When TaGeSe2 in P-6m2 is calculated with PET-MAD-S 1.6 (machine-learned potential) (remark: without LO-TO splitting), the highest optical phonon frequency at Γ is 268 cm-1.
When Mo2Ta3 in R-3m is calculated with DFT (r2SCAN), the phonon-limited basal-plane resistivity at 300 K is 12.34 μΩ·cm, the phonon-induced electrical resistivity in the c direction at 300 K is 13.02 μΩ·cm, the electron-phonon mass enhancement parameter λ is 0.408 and the electronic mean free path ℓ at 300 K is 8.961 nm.
When BiK2O6Ta in Fm-3m is calculated with DFT (PBEsol) (remark: without LO-TO splitting), the highest optical phonon frequency at Γ is 823 cm-1.
We ran DFT (PBEsol) on Ba2Cd2Sr in P-3m1 and found that its lowest q = 0 optical phonon frequency ν_opt (minus sign if imaginary) is 51.55 cm-1, its phonon-limited basal-plane resistivity at 300 K is 104.5 μΩ·cm, its phonon-induced electrical resistivity in the c direction at 300 K is 72.09 μΩ·cm, its electron-phonon mass enhancement parameter λ is 0.654 and its electronic mean free path ℓ at 300 K is 2.632 nm.
We ran AM05 on Mg5Y3 in I4/mmm (on the lattice of Mg5Sc3) and found that its density of states N(E) averaged over approximately EF ± 0.2 eV is 0.758 states/eV per atom.
When C3Ca3Se in Cmmm is calculated with rSCAN (remark: doubtful: it includes the strain energy of another functional's geometry), the formation energy from the elements is -0.76 eV/atom.
When AlAu2MgZn in P3m1 is calculated with r²SCAN+SOC, the formation energy from the elements is -0.46 eV/atom.
When AlMgY in P6_3/mmc is calculated with OFR2, the density of states N(E) averaged over approximately EF ± 0.2 eV is 0.730 states/eV per atom.
When CdPb2SnTe4 in R3m is calculated with DFT (r2SCAN) (remark: without LO-TO splitting), the highest optical phonon frequency at Γ is 129 cm-1.
When C2Ge3La2SiW4 in I4mm (-0.8% uniaxial strain along [110]) is calculated with PET-MAD-S 1.6 (machine-learned potential) (remark: without LO-TO splitting), the highest optical phonon frequency at Γ is 781 cm-1.
When Hg3MgS2Se2 in Cmm2 is calculated with TASK, the harmonic average of the effective mass of holes over crystal directions is 0.342 m_0.
We ran hybrid DFT (HSE06) on Ga4HgLa2Pd2Zn in C222 and found that its density of states N(E) averaged over approximately EF ± 0.4 eV is 0.479 states/eV per atom and its highest Gamma-point phonon wavenumber of the calculated cell is 219.8 cm-1.
We ran hybrid DFT (HSE06) on Ba2FO3Sc in P4/nmm (remark: without LO-TO splitting) and found that its highest optical phonon frequency at Γ is 604 cm-1.
We ran DFT (r2SCAN) on B4N3P in P3m1 and found that its density of states N(E) averaged over approximately EF ± 0.2 eV is 0.043 states/eV per atom.
When Cu2Al3 in I4/mmm is calculated with hybrid DFT (HSE06), the computed band gap is 0.00 eV.
When AgF8LaSr2 in I4/mmm is calculated with DFT (r2SCAN), the lattice parameter along the a axis is 5.792 angstrom, the unit-cell edge length c is 11.51 angstrom, the crystal density is 4.935 g cm⁻³ and the average distance from each atom to its closest neighbor is 2.456 angstrom.